First-principles data

With HSE06 hybrid DFT, we obtain for Si5C3 (11-20) (space group P3m1, trigonal) (7.9-Å-thick slab) a calculated band gap of 0.00 eV.
With DFT (PBEsol), we obtain for CoPd2Se4 (space group C2/m, monoclinic) a density of states within about 0.4 eV of the Fermi level of 0.636 states/eV per atom, a shear modulus (Hill average) of 31.33 GPa, a Young's modulus (Hill average) of 86.07 GPa, a highest zone-centre vibration of the computed cell of 218.5 cm⁻¹, an energy of mixing from Pd3Se4 and Co3Se4 in the C2/m structure of 20.99 meV/atom and a Poisson's ratio (Hill average) of 0.374.
Calculations on the (100) surface of LiZnPO4 (space group I-4) (11.8 Å film) with HSE06 hybrid DFT yield a calculated band gap of 5.67 eV.
With r2SCAN meta-GGA, we obtain for InAlSe2 (010) (space group Cc, monoclinic) (8.7-Å-thick slab) (remark: doubtful: it includes the strain energy of another functional's geometry) a surface energy of 0.11 J/m².
Calculations on NbW3S7Se (space group P3m1, trigonal) with r2SCAN+D3(BJ) yield a density of states within about 0.4 eV of the Fermi level of 0.196 states/eV per atom.
With HSE12, we obtain for FeCo6Pd (space group P3m1, trigonal) (remark: doubtful: the run may have ended in a false, metastable or unconverged electronic or spin state) a net moment of 1.87 μB per atom.
Calculations on Br(O) in cassiterite (tin(IV) oxide) (1-in-16 replacement) with r2SCAN meta-GGA yield a lattice constant a of 4.898 Å, a lattice constant c of 3.274 Å, a mean distance from the doped site to its 3 nearest neighbours of 2.544 Å and a change in volume per atom of 8.147 %.
With HISS, we obtain for neutral In(Se) in In3SbSe2 (space group I4/mmm, tetragonal) (periodic cell with 30 atoms) a density of states within about 0.4 eV of the Fermi level of 0.224 states/eV per atom.